Simulation summary

near-interface Si dangling bond backed by three C, SiO2 on the polar faces of 4H-SiC, model 3, 0.6 Å into the 4H-SiC from interface 1, the Si face, (0001), of 4H-SiC against SiO2, total charge +1, reaction: Si-H + H on an anion → bare Si + H2 by HSE06 + transition-state theory with a kT/h prefactor (remark: one path at one site in one model; this method missed its lab check) → common logarithm of the zero-point-corrected back-reaction rate in s⁻¹ at 125 °C 7.2, common logarithm of the zero-point-corrected back-reaction rate in s⁻¹ at 400 °C 9.7
Si0.75Ge0.25(110)/SiO2 interface with Si0.75Ge0.25 pseudomorphically strained to Si, Si dangling bond (backed by three Si, a centre of the Pb family) near the interface, 0.9 Å into the Si0.75Ge0.25 from interface 1, total charge 0, reaction: Si• + H2 → Si-H + H by RPBE + transition-state theory with a kT/h prefactor (remark: one path at one site in one model; the released atom ends up bonded, not free; the products have a lower arrangement; the same calculation in HSE06 missed its lab check) → common logarithm of the zero-point-corrected back-reaction rate in s⁻¹ at 125 °C 8.1, common logarithm of the zero-point-corrected back-reaction rate in s⁻¹ at 400 °C 10.3
Si2=N• dangling bond near the Si3N4/polar GaN interfaces, 4.8 Å into the amorphous Si3N4 from interface 2, the N face, (000-1), of GaN against Si3N4, total charge 0, reaction: N• + H2 → N-H + H by HSE06 + transition-state theory with a kT/h prefactor (remark: one path at one site in one model; not checked against measurements) → common logarithm of the zero-point-corrected back-reaction rate in s⁻¹ at 125 °C 6.1, common logarithm of the zero-point-corrected back-reaction rate in s⁻¹ at 400 °C 9.1
V_O near the a-SiO2/1L-MoS2 interface, 2.5 Å into the amorphous SiO2 from interface 1, total charge +1, reaction: Si-H-Si → Si-Si + H on a nearby anion by HISS + transition-state theory with a kT/h prefactor (remark: one path at one site in one model; the products have a lower arrangement; not checked against measurements) → common logarithm of the zero-point-corrected back-reaction rate in s⁻¹ at 125 °C -15.4, common logarithm of the zero-point-corrected back-reaction rate in s⁻¹ at 400 °C -3.6
V_O near the interface of m-HfO2 (001) over amorphous SiO2, 2.2 Å into the amorphous SiO2 from interface 1, total charge +1, reaction: among the atoms of Si-H-Si, a step that breaks Hf-O, Hf-O, Si-O, Si-O and Si-H and forms Si-Si and O-H by r2SCAN + transition-state theory with a kT/h prefactor (remark: one path at one site in one model; a more direct path may be much lower; may include a change elsewhere in the stack; the products have a lower arrangement; not checked against measurements) → common logarithm of the zero-point-corrected back-reaction rate in s⁻¹ at 125 °C 0.3, common logarithm of the zero-point-corrected back-reaction rate in s⁻¹ at 400 °C 5.7
Si4O5N2 on Si(001), Si dangling bond (backed by three Si, a model of the Pb1 centre) near the interface, 1.0 Å into the Si from interface 2, total charge +1, reaction: Si-H + H in a bond of the channel → bare Si + H2 by r2SCAN + transition-state theory with a kT/h prefactor (remark: one path at one site in one model; the H2 is bound to the site; the same calculation in HSE06 missed its lab check) → common logarithm of the zero-point-corrected back-reaction rate in s⁻¹ at 125 °C 8.5, common logarithm of the zero-point-corrected back-reaction rate in s⁻¹ at 400 °C 10.5
vacant O site near the boundary between non-crystalline Al2O3 and non-crystalline InGaZn4O7, 2.6 Å into the amorphous InGaZn4O7 from interface 2, total charge +2, reaction: H in the O vacancy + H on a nearby anion → the vacancy + H2 by r2SCAN + transition-state theory with a kT/h prefactor (remark: one path at one site in one model; not checked against measurements) → common logarithm of the zero-point-corrected back-reaction rate in s⁻¹ at 125 °C 8.1, common logarithm of the zero-point-corrected back-reaction rate in s⁻¹ at 400 °C 10.3
near-interfacial V_O center in the Al2O3 (amorphous)/β-Ga2O3(-201) stack, 6.0 Å into the β-Ga2O3 from interface 1, total charge 0, reaction: the O vacancy + H2 → 2 H on its cations by r2SCAN+rVV10 + transition-state theory with a kT/h prefactor (remark: one path at one site in one model; not checked against measurements) → common logarithm of the zero-point-corrected back-reaction rate in s⁻¹ at 125 °C -11.4, common logarithm of the zero-point-corrected back-reaction rate in s⁻¹ at 400 °C -1.2
regular O atom near the interface of amorphous Al2O3 on ZnO(11-20), 1.3 Å into the amorphous Al2O3 from interface 2, total charge +1, reaction: O-H → H on another O, sought towards the channel's middle by r2SCAN + transition-state theory with a kT/h prefactor (remark: one path at one site in one model; not checked against measurements) → common logarithm of the zero-point-corrected back-reaction rate in s⁻¹ at 125 °C 8.0, common logarithm of the zero-point-corrected back-reaction rate in s⁻¹ at 400 °C 10.2
Ge dangling bond with two Ge and one O back bonds near the Ge(001)/Al2O3 interface, 0.3 Å into the Ge from interface 2, the lower (001) face of Ge against Al2O3, total charge 0, reaction: Ge• + H2 → Ge-H + H by HSE06 + transition-state theory with a kT/h prefactor (remark: one path at one site in one model; the released atom ends up bonded, not free; an end point may not be fully relaxed; more than one step, with one saddle converged; not checked against measurements) → common logarithm of the zero-point-corrected back-reaction rate in s⁻¹ at 125 °C 4.7, common logarithm of the zero-point-corrected back-reaction rate in s⁻¹ at 400 °C 8.3
missing O atom near the interface of amorphous SiO2 with amorphous InGaZnO4, atomistic model 2, 2.3 Å into the amorphous InGaZnO4 from interface 1, total charge +1, reaction: H in the O vacancy → the vacancy + H on a nearby anion by HSE06 + transition-state theory with a kT/h prefactor (remark: one path at one site in one model; may include a change elsewhere in the stack; the products have a lower arrangement; the end differs between HSE06 and r2SCAN; not checked against measurements) → common logarithm of the zero-point-corrected back-reaction rate in s⁻¹ at 125 °C -10.2, common logarithm of the zero-point-corrected back-reaction rate in s⁻¹ at 400 °C -0.5
vacant O site near the boundary between non-crystalline HfO2 and non-crystalline In3GaZn2O8, 2.9 Å into the amorphous In3GaZn2O8 from interface 1, total charge 0, reaction: the O vacancy + H2 → 2 H on its cations by HSE06 + transition-state theory with a kT/h prefactor (remark: one path at one site in one model; not checked against measurements) → common logarithm of the zero-point-corrected back-reaction rate in s⁻¹ at 125 °C -1.8, common logarithm of the zero-point-corrected back-reaction rate in s⁻¹ at 400 °C 4.4
interfacial Si dangling bond with two Si and one Ge neighbours at HfO2/SiO2 on Si0.75Ge0.25(001) coherently strained to Si, 0.4 Å into the Si0.75Ge0.25 from interface 1, the upper (001) face of Si0.75Ge0.25 against SiO2, total charge 0, reaction: Si-H → bare Si + H in a nearby bond by r2SCAN + transition-state theory with a kT/h prefactor (remark: one path at one site in one model; the products have a lower arrangement; the same calculation in HSE06 missed its lab check) → common logarithm of the zero-point-corrected back-reaction rate in s⁻¹ at 125 °C 6.1, common logarithm of the zero-point-corrected back-reaction rate in s⁻¹ at 400 °C 9.1
vacant O site near the boundary between non-crystalline HfO2 and non-crystalline In2O3, 0.7 Å into the amorphous HfO2 from interface 2, total charge 0, reaction: the O vacancy + H2 → 2 H on its cations by HSE06 + transition-state theory with a kT/h prefactor (remark: one path at one site in one model; the H2 is bound to the site; may include a change elsewhere in the stack; not checked against measurements) → common logarithm of the zero-point-corrected back-reaction rate in s⁻¹ at 125 °C 0.5, common logarithm of the zero-point-corrected back-reaction rate in s⁻¹ at 400 °C 5.8
regular O atom near the interface of an amorphous Al2O3 film on a bixbyite In2O3(001) surface, 0.1 Å into the amorphous Al2O3 from interface 1, total charge +1, reaction: O-H → H on another O, sought towards the channel's middle by r2SCAN + transition-state theory with a kT/h prefactor (remark: one path at one site in one model; not checked against measurements) → common logarithm of the zero-point-corrected back-reaction rate in s⁻¹ at 125 °C 5.1, common logarithm of the zero-point-corrected back-reaction rate in s⁻¹ at 400 °C 8.5
a regular Si-N bond near the interface of nitrided SiO2 on Si(001), 1.5 Å into the amorphous SiO2 from interface 1, total charge 0, reaction: Si-N + H2 → Si-H + H-N by r2SCAN + transition-state theory with a kT/h prefactor (remark: one path at one site in one model; may include a change elsewhere in the stack; not checked against measurements) → common logarithm of the zero-point-corrected back-reaction rate in s⁻¹ at 125 °C -7.7, common logarithm of the zero-point-corrected back-reaction rate in s⁻¹ at 400 °C 0.9